r2SCAN predicts that cleavage through a sheet of P on Mo sites in the (100) plane of Mo (Im-3m) (2.52 P per nm² or 1 per 4 primitive cells of the plane, neutral cell, cut between atomic planes 1.58 Å apart) (remark: not checked against measurements; r2SCAN probably overstates the clean faces' magnetism) has a change in the rigid work of separation per P atom (from the pure crystal's) of -2.32 eV, a peak traction (in rigid separation) of 39.0 GPa and a relative change in the peak traction (from the pure crystal's) of -9.1 %.